Computed values

Q: What does r²SCAN give for PdTeSe (Pmn21)?
A: The density of electronic states g(E) within roughly 0.2 eV on either side of the Fermi level is 0.490 states/eV per atom, the direction-averaged Drude plasma frequency is 3.662 eV, the mean ρ_0 × λ over crystal directions is 19.69 10⁻¹⁶ Ω m² and the total energy with respect to the P3m1 structure is 37.35 meV per atom.

Q: What does r²SCAN give for Sc2PbSnO6 (R3) (+1% biaxial strain in the (0001) plane)?
A: The lowest Γ-point phonon frequency excluding acoustic modes (imaginary reported as negative) is 80.35 cm-1.

Q: What does OFR2 give for MgZn2Ga3 (Cmmm)?
A: The formation energy is 0.0 eV/atom.

Experiment gives WS2 (R3m) a = 3.16, c = 18.45 Å (3R) and a density of 7.73 g/cm³ (3R).
Q: What does rev-vdW-DF2 give for 3R-WS2 (R3m)?
A: The cell length a is 3.174 Å, the length of lattice vector c is 18.54 Å, the density is 7.638 g/cc, the mean nearest-neighbour distance is 2.417 Å, the min. S–1NN distance is 2.417 Å and the distance from sulfur to the furthest atom in its first coordination sphere is 2.418 Å.

Task: estimate the r²SCAN result for orthorhombic Ir5Ru (Cmmm).
Answer: distance from ruthenium to the furthest atom in its first coordination sphere 2.710 Å

Task: estimate the HSE06 result for Y3PtZn2 (P4/mmm) (remark: without LO-TO splitting).
Answer: highest Γ-point phonon frequency 186 cm-1

Task: estimate the PBEsol result for rhombohedral CdPbSSe (R3m) (remark: doubtful).
Answer: mean electronic dielectric constant ε_∞ 14.59, orientation-averaged phonon thermal conductivity at room temperature 1.273 W m⁻¹ K⁻¹, lattice thermal conductivity κ_⊥ (normal to c) at room temperature 1.257 W m⁻¹ K⁻¹, lattice thermal conductivity parallel to c (300 K) 1.307 W m⁻¹ K⁻¹, average lattice thermal conductivity of the isotopically pure crystal at room temperature 1.276 W m⁻¹ K⁻¹ and directionally averaged long-wavelength refractive index 3.820

Task: estimate the PBEsol result for monoclinic AlScN2 (C2/m).
Answer: Debye temperature from elastic wave velocities 703.3 K